Calculated properties

electron-impact fragmentation of C₆F₁₂O gas into the positive ion (CF₃)₂CFCO⁺ and the negative ion C₂F₅⁻, parent molecule: perfluoro(2-methyl-3-pentanone) / ωB97M-V//ωB97X-D3(BJ) (remark: not checked against measurements) / thermodynamic threshold energy at 0 K 9.82 eV
gas-phase ion-pair formation e⁻ + SnMeCl2 → SnMeCl⁺ + Cl⁻ + e⁻ / ωB97M-V//ωB97X-D3(BJ) (remark: not checked against measurements) / thermodynamic threshold energy at 0 K 7.48 eV
electron-impact ion-pair formation from gas-phase SnH₂(AsH₃) producing SnH₂⁻ and AsH₃⁺ / r²SCAN-D4//ωB97X-D3(BJ) (remark: not checked against measurements) / thermodynamic threshold energy at 0 K 8.96 eV
the gas-phase dissociative electron attachment e⁻ + AlCl(NMe2)2 → Al(NMe2)2⁻ + Cl / B2GP-PLYP-D3(BJ)//ωB97X-D3(BJ) (remark: not checked against measurements) / thermodynamic threshold energy at 0 K 4.14 eV
the gas-phase dissociative electron attachment e⁻ + GeOF2 → GeOF⁻ + F / CCSD(T)//ωB97X-D3(BJ) (remark: not checked against measurements) / thermodynamic threshold energy at 0 K 1.25 eV
gas-phase EI fragmentation pathway GeCl₃(NC₄H₈) + e⁻ → GeCl₂(NC₄H₈) + Cl⁺ + 2e⁻, ligand: pyrrolidino / B2GP-PLYP-D3(BJ)//ωB97X-D3(BJ) (remark: not checked against measurements) / thermodynamic threshold energy at 0 K 16.68 eV
gas-phase dissociative electron attachment e⁻ + Ir(Me-amd)(cod) → Ir(cod) + Me-amd⁻, Me-amd: N,N'-dimethylacetamidinato, cod: 1,5-cyclooctadiene / B2GP-PLYP-D3(BJ)//ωB97X-D3(BJ) (remark: not checked against measurements) / thermodynamic threshold energy at 0 K 3.31 eV
gas-phase dissociative ionization e⁻ + Si(nPr)F3 → Si(nPr)F2⁺ + F + 2 e⁻ / CCSD(T)//ωB97X-D3(BJ) (remark: not checked against measurements) / thermodynamic threshold energy at 0 K 14.28 eV
gas-phase dissociative electron attachment e⁻ + GeH3(NMe2) → GeH3⁻ + NMe2 / B2GP-PLYP-D3(BJ)//ωB97X-D3(BJ) (remark: not checked against measurements) / thermodynamic threshold energy at 0 K 1.54 eV
electron-impact fragmentation of ZrFCl₃ gas into the cation ZrCl₃⁺ and the atomic anion F⁻ / B2GP-PLYP-D3(BJ)//ωB97X-D3(BJ) (remark: not checked against measurements) / thermodynamic threshold energy at 0 K 10.97 eV
electron-impact fragmentation of PH₃ gas into the cation PH₂⁺ and the atomic anion H⁻ / CCSD(T)//ωB97X-D3(BJ) (remark: not checked against measurements) / thermodynamic threshold energy at 0 K 12.54 eV
dissociative electron ionisation of an isolated OsOCl₃ molecule into OsOCl₂⁺, atomic chlorine and 2 outgoing electrons / B2GP-PLYP-D3(BJ)//ωB97X-D3(BJ) (remark: not checked against measurements) / thermodynamic threshold energy at 0 K 11.64 eV
gas-phase dissociative ionization e⁻ + AsCl2(SMe) → AsCl(SMe) + Cl⁺ + 2 e⁻ / r²SCAN-D4//ωB97X-D3(BJ) (remark: not checked against measurements) / thermodynamic threshold energy at 0 K 16.21 eV
the gas-phase dissociative ionization e⁻ + CH3CO → CO⁺ + CH3 + 2 e⁻, parent molecule: acetyl radical / PBE0-D3(BJ)//ωB97X-D3(BJ) (remark: not checked against measurements) / thermodynamic threshold energy at 0 K 14.75 eV
gas-phase dissociative ionization e⁻ + MoMeCl2 → MoMeCl⁺ + Cl + 2 e⁻ / CCSD(T)//ωB97X-D3(BJ) (remark: not checked against measurements) / thermodynamic threshold energy at 0 K 12.15 eV
gas-phase dissociative electron attachment e⁻ + SiCpF → SiF + Cp⁻ / ωB97M-V//ωB97X-D3(BJ) (remark: not checked against measurements) / thermodynamic threshold energy at 0 K 1.57 eV
ionizing collision of an electron with a free SbF molecule yielding Sb + F⁺ + 2e / ωB97M-V//ωB97X-D3(BJ) (remark: not checked against measurements) / thermodynamic threshold energy at 0 K 21.60 eV
gas-phase EI fragmentation pathway Si(O)H₂ + e⁻ → SiH₂ + O⁺ + 2e⁻ / PBE0-D3(BJ)//ωB97X-D3(BJ) (remark: not checked against measurements) / thermodynamic threshold energy at 0 K 19.98 eV
gas-phase dissociative electron attachment e⁻ + TiCl3(OMe) → TiCl2(OMe) + Cl⁻ / ωB97M-V//ωB97X-D3(BJ) (remark: not checked against measurements; unsure, as CCSD(T) disagrees) / thermodynamic threshold energy at 0 K 0.20 eV
MoCl + S⁻ channel of DEA to gaseous MoSCl / CCSD(T)//ωB97X-D3(BJ) (remark: not checked against measurements; some of this molecule's thresholds have a large triples correction) / thermodynamic threshold energy at 0 K 2.47 eV
MoOCl⁻ + I dissociation channel of electron attachment to an isolated MoOClI molecule / PBE0-D3(BJ)//ωB97X-D3(BJ) (remark: not checked against measurements; a ground state's spin is unsure) / thermodynamic threshold energy at 0 K 1.81 eV
gas-phase dissociative electron attachment e⁻ + GaH2(OMe) → GaH(OMe) + H⁻ / PBE0-D3(BJ)//ωB97X-D3(BJ) (remark: not checked against measurements) / thermodynamic threshold energy at 0 K 2.63 eV
electron ionization of gaseous VO with loss of a neutral oxygen atom to leave V⁺ + 2e⁻ / PBE0-D3(BJ)//ωB97X-D3(BJ) (remark: not checked against measurements) / thermodynamic threshold energy at 0 K 12.96 eV
gas-phase dissociative electron attachment e⁻ + Fe(C2Me2)(CO)3 → Fe(C2Me2)(CO)2⁻ + CO, C2Me2: 2-butyne / r²SCAN-D4//ωB97X-D3(BJ) (remark: not checked against measurements; the double hybrid and the other functionals disagree) / thermodynamic threshold energy at 0 K 0.06 eV